Calculated properties

compound & system & functional & remark & result \\
\hline
H–Si(100)(2×1) with one Si–H bond per dimer atom & band of the rock of CH3 bonded to Si (mixed with the antisymmetric Si-C stretch of CH3 bonded to Si; the 3rd highest in wavenumber of 3 such; 3 modes per cell) at the reacting site after the step Si-H* + SiMe3(NMe2) → Si-SiMe3* + HNMe2, slab model with a cell area of 1.2 nm² & DFT-PBEsol & not checked against measurements; the product may have lower forms & IR intensity per cell with the field normal to the surface 0.1 km/mol \\
hydroxylated α-Al2O3(0001), with 15.3 bridging OH per nm² & band of the O-H stretch of hydrogen-bonded OH bonded to two Al (the higher in wavenumber of 2 such; 2 modes per cell) at the reacting site after the step O-H* + O-MoF5* → (O)2MoF4* + HF (earlier: MoF6 binds at O-H and loses F as HF), 1.4 nm² cell & DFT-PBEsol & not checked against measurements; the product may have lower forms; rough, from few k-points & IR band intensity per simulation cell (sum over both field directions parallel to the surface) 950 km/mol \\
a-SiO2 surface at a coverage of 4.1 OH/nm² & band of the umbrella of CH3 bonded to C (mixed with the wag of CH2 bonded to C and N; 3 modes per cell) at the reacting site after the step O-H* + Hf(NEtMe)4 → O-Hf(NEtMe)3* + HNEtMe, slab model with a cell area of 1.5 nm² & r²SCAN+rVV10 & not checked against measurements; one small patch, and a learned potential made the glass; the product may have lower forms & IR intensity per cell with the field normal to the surface 7.3 km/mol \\
β-Si3N4(0001) surface terminated with 6.0 NH2 and 6.0 NH per nm² & band of the rock of NH2 bonded to Si (one mode per cell) at the reacting site after the step N-H* + SiMe3Cl → N-SiMe2Cl* + CH4, slab model with a cell area of 1.5 nm² & HSE06-D3(BJ) & not checked against measurements; the product may have lower forms; less sure, as it couples to atoms that were held & IR intensity per cell with the field normal to the surface 3.5 km/mol \\
hydroxylated monoclinic HfO2(-111), with 2.3 terminal OH and 2.3 bridging OH per nm² & band of the antisymmetric deformation of CH3 bonded to Si (6 modes per cell) at the reacting site after the step O-H* + SiMe3(NMe2) → O-SiMe3* + HNMe2, 1.3 nm² cell & DFT-PBEsol & not checked against measurements; the product may have lower forms & IR intensity per cell with the field normal to the surface 11 km/mol \\
AlN(10-10) passivated with one NH2 group on every outermost Al and one H atom on every outermost N & band of the free N-H stretch of hydrogen-bonded NH2 bonded to Al (one mode per cell) at the reacting site after the step N-H* + HfCl4 → N-HfCl3* + HCl, slab model with a cell area of 0.9 nm² & DFT-PBEsol & not checked against measurements; the product may have lower forms; rough, from few k-points & IR band intensity per simulation cell (sum over both field directions parallel to the surface) 14 km/mol \\
otherwise H-terminated Ge(110) & band of the Ge-Si stretch of SiH2 bonded to C and Ge (one mode per cell) at the reacting site after the step SiH3CH3(g) → SiH2CH3* + H* (at two bonded surface atoms (bare Ge and bare Ge)), slab model with a cell area of 1.4 nm² & rev-vdW-DF2 & not checked against measurements; the product may have lower forms & IR intensity per cell with the field normal to the surface 0.0 km/mol \\